Calculated properties

formula	space group	system	theory	result
Mg4La2IrRh	Amm2	-	hybrid DFT (HSE06)	density of states N(E) averaged over approximately EF ± 0.2 eV 0.545 states/eV per atom
polar orthorhombic HfO₂	Pca2₁, #29	Mg substitutional on Hf (Mg_Hf), 1 in 8	PBEsol+SOC	net spin magnetic moment per cell 1.998 μ_B; maximum local spin moment 0.471 μ_B; maximum magnitude of the site-projected orbital moment 0.007 μ_B
cubic intermetallic TiWMoAl	F-43m, #216	neutral Ti-on-Al antisite defect (Ti_Al), 32-atom cell	DFT (r2SCAN)	density of states N(E) averaged over approximately EF ± 0.4 eV 0.746 states/eV per atom
PdCuBr6	C2/m	-	r²SCAN+rVV10	magnetic moment per atom 0.12 μB/atom